Crystal & Symmetry & System & Functional & Result \\
\hline
lutetium titanium oxide (Lu2Ti2O7) & #12 & - & r²SCAN & mh* (harmonic average over directions) 1.380 mₑ \\
W-Fe-Ni compound WFe2Ni & #123 & P = 2.5 GPa & PBEsol & DOS near EF (about ±0.2 eV) 0.948 states/eV per atom; Fermi velocity averaged over the Fermi surface 2.434 10⁵ m/s; spin polarisation of the electronic states near the Fermi level -20.01 %; max. atomic spin moment ms 0.918 μB \\
In4N3P & #8 & - & GFN1-xTB (tight binding) & atomic volume 20 A^3/atom \\
Be4Se3O & #38 & - & r²SCAN & electron band mass 0.40 mₑ \\